According to r2SCAN+rVV10, the band of the O-H stretch of OH bonded to Hf and Si (one mode per cell) at the reacting site after the step Hf-O-H* + Hf(NMe2)4 → Hf-O-Hf(NMe2)3* + HNMe2 (earlier: HfCl4 binds at O-H and loses Cl as HCl, then H2O replaces the grafted group's Cl with OH, releasing HCl (three times)) on SiO₂(101) (α-cristobalite, 4.9 single silanols/nm²) (slab model with a cell area of 1.6 nm²) (remark: such values missed their lab check in r2SCAN+rVV10; the product may have lower forms) has a wave number (harmonic) of 3603 1/cm, an anharmonic wavenumber ν̃_anh (Morse approximation) of 3406 1/cm and a harmonic wavenumber after deuteration (H → D) of 2623 1/cm.